Calculated properties

dried amorphous SiO2, with strained, exposed Si and 1.4 free OH per nm², surface O atom (bonded to Si, and to Hf of the adsorbate; 0.3 Å below the adsorbate-free surface's top heavy atom; one of 2 alike) beside reacted Hf(OMe)4 (split into C3H9HfO3 (on O and Si) and CH3O (on Si)), coverage 0.69 per nm² | PBEsol ΔSCF on r²SCAN+rVV10 geometries (remark: its lab check passed, but had no case like this; one small patch, and a learned potential made the glass; the surface is metastable, as it has a lower form; other products may be lower) | core-level O 1s binding energy (from the vacuum level of the adsorbate-free surface, calibrated to one measured line): 536.33 eV | core-level O 1s binding-energy shift (relative to the substrate's own line): -1.84 eV